Computed values

NbC in Fm-3m, V migration by the vacancy mechanism, on Nb's site, paired with a vacancy of Nb by optB86b-vdW on r²SCAN geometries (remark: not checked against measurements) -> solute-vacancy binding energy (positive if they attract) 0.04 eV
niobium mononitride in P-6m2, #187, vacancy-mediated migration of La, substitutional on the Nb site, paired with V_Nb by DFT-r2SCAN (remark: not checked against measurements) -> solute-vacancy binding energy (positive if they attract) 1.62 eV
TaB2 in P6/mmm, K migration by the vacancy mechanism, on Ta's site, paired with a vacancy of Ta by PBEsol on r²SCAN geometries (remark: not checked against measurements) -> solute-vacancy binding energy (positive if they attract) -0.02 eV
IrSi in Pnma, Au migration by the vacancy mechanism, on Si's site, paired with a vacancy of Si, axes b < a < c by PBEsol on r²SCAN geometries (remark: not checked against measurements) -> solute-vacancy binding energy (positive if they attract) 0.43 eV
hafnium monocarbide in Fm-3m, #225, vacancy-mediated migration of Ni, substitutional on the Hf site, paired with V_Hf by RPBE on r²SCAN geometries (remark: not checked against measurements) -> solute-vacancy binding energy (positive if they attract) 2.33 eV
TaSi2 in P6222, Rh migration by the vacancy mechanism, on Si's site, paired with a vacancy of Si by PBEsol on r²SCAN geometries (remark: not checked against measurements) -> solute-vacancy binding energy (positive if they attract) 0.24 eV
cobalt disilicide in Fm-3m, #225, vacancy-mediated migration of In, substitutional on the Si site, paired with V_Si by PBEsol on r²SCAN geometries (remark: not checked against measurements; may not be converged with the cell's size; the host rearranges differently round the pair and the lone vacancy) -> solute-vacancy binding energy (positive if they attract) 0.68 eV
trimolybdenum silicide in Pm-3n, #223, vacancy-mediated migration of Y, substitutional on the Mo site, paired with V_Mo by optB86b-vdW on r²SCAN geometries (remark: not checked against measurements) -> solute-vacancy binding energy (positive if they attract) 1.67 eV
ScAl in Pm-3m, Os migration by the vacancy mechanism, on Al's site, paired with a vacancy of Al by DFT-r2SCAN (remark: not checked against measurements) -> solute-vacancy binding energy (positive if they attract) 0.16 eV
HfB2 in P6/mmm, Cr migration by the vacancy mechanism, on Hf's site, paired with a vacancy of Hf by optB86b-vdW on r²SCAN geometries (remark: not checked against measurements; may not be converged with the cell's size) -> solute-vacancy binding energy (positive if they attract) 0.30 eV
Ni2Al3 in P-3m1, #164, vacancy-mediated migration of Mn, substitutional on the Ni site, paired with V_Ni by PBEsol on r²SCAN geometries (remark: not checked against measurements) -> solute-vacancy binding energy (positive if they attract) 0.13 eV
zirconium monocarbide in Fm-3m, #225, vacancy-mediated migration of In, substitutional on the C site, paired with V_C by PBEsol on r²SCAN geometries (remark: not checked against measurements) -> solute-vacancy binding energy (positive if they attract) 0.11 eV
TiSi in Pnma, Mg migration by the vacancy mechanism, on Si's site, paired with a vacancy of Si, axes b < c < a by PBEsol on r²SCAN geometries (remark: not checked against measurements) -> solute-vacancy binding energy (positive if they attract) 0.06 eV
tungsten semicarbide in P-31m, #162, vacancy-mediated migration of Zn, substitutional on the W site, paired with V_W by optB86b-vdW on r²SCAN geometries (remark: not checked against measurements) -> solute-vacancy binding energy (positive if they attract) 0.14 eV
purple gold in Fm-3m, #225, vacancy-mediated migration of Fe, substitutional on the Al site, paired with V_Al by RPBE on r²SCAN geometries (remark: not checked against measurements) -> solute-vacancy binding energy (positive if they attract) 0.31 eV
MoP in P-6m2, Au migration by the vacancy mechanism, on P's site, paired with a vacancy of P by DFT-r2SCAN (remark: not checked against measurements) -> solute-vacancy binding energy (positive if they attract) 0.08 eV
PtAl2 in Fm-3m, K migration by the vacancy mechanism, on Al's site, paired with a vacancy of Al by DFT-r2SCAN (remark: not checked against measurements; the host rearranges differently round the pair and the lone vacancy) -> solute-vacancy binding energy (positive if they attract) 1.59 eV
rhodium monosilicide in Pnma, #62, vacancy-mediated migration of Ir, from Ir_Si plus V_Si, ground-state pair has Ir moved to the Rh sublattice, lattice parameters b < a < c by optB86b-vdW on r²SCAN geometries (remark: not checked against measurements; may not be converged with the cell's size; the host rearranges differently round the pair and the lone vacancy) -> solute-vacancy binding energy (positive if they attract) 0.60 eV
titanium trialuminide in I4/mmm, #139, vacancy-mediated migration of W, initial configuration W on Al site plus V(Al), ground-state pair has W shifted to the Ti site by RPBE on r²SCAN geometries (remark: not checked against measurements; a lower, disordered structure isn't counted; the host rearranges differently round the pair and the lone vacancy) -> solute-vacancy binding energy (positive if they attract) 0.57 eV
hafnium mononitride in Fm-3m, #225, vacancy-mediated migration of vanadium, substitutional on the Hf site, paired with V_Hf by optB86b-vdW on r²SCAN geometries (remark: not checked against measurements) -> solute-vacancy binding energy (positive if they attract) 0.11 eV
RuSi in Pm-3m, Be migration by the vacancy mechanism, on Si's site, paired with a vacancy of Si by DFT-r2SCAN (remark: not checked against measurements; may not be converged with the cell's size) -> solute-vacancy binding energy (positive if they attract) -0.32 eV
nickel disilicide in Fm-3m, #225, vacancy-mediated migration of La, substitutional on the Si site, paired with V_Si by RPBE on r²SCAN geometries (remark: not checked against measurements) -> solute-vacancy binding energy (positive if they attract) 2.69 eV
RhAl in Pm-3m, Pt migration by the vacancy mechanism, on Al's site, paired with a vacancy of Al by optB86b-vdW on r²SCAN geometries (remark: not checked against measurements) -> solute-vacancy binding energy (positive if they attract) -0.13 eV
pentatitanium trisilicide in P6_3/mcm, #193, vacancy-mediated migration of Hf, substitutional on the Ti site, paired with V_Ti by DFT-r2SCAN (remark: not checked against measurements; a structure wasn't relaxed in its final electronic state) -> solute-vacancy binding energy (positive if they attract) 0.02 eV